{"formula": "Tl2GaGe2Si2BO12", "sg": "I41", "xc": "r2SCAN meta-GGA", "magnetic moment per atom [μB per atom]": 0.00}
{"formula": "HfS2", "sg": "P63/mmc", "xc": "r2SCAN+D4", "magnetic moment per atom [μB per atom]": 0.00}
{"formula": "Tc2Os3C", "sg": "P63/mmc", "xc": "r2SCAN meta-GGA", "magnetic moment per atom [μB per atom]": 0.00}
{"formula": "Sb2Te2Se", "sg": "P-3m1", "xc": "r2SCAN+rVV10", "magnetic moment per atom [μB per atom]": 0.00}
{"formula": "tetragonal Au2Be", "sg": "I4/mmm", "xc": "r2SCAN meta-GGA", "magnetic moment per atom [μB per atom]": 0.00}
{"formula": "triclinic ZnIn3AsS4", "sg": "P1", "xc": "r2SCAN+rVV10", "magnetic moment per atom [μB per atom]": 0.00}
{"formula": "Sc3BiAs2", "sg": "P-3m1", "xc": "r2SCAN meta-GGA", "magnetic moment per atom [μB per atom]": 0.00}
{"formula": "Fe3Pd2SiSe12", "sg": "C2/c", "xc": "r2SCAN meta-GGA", "magnetic moment per atom [μB per atom]": 0.00}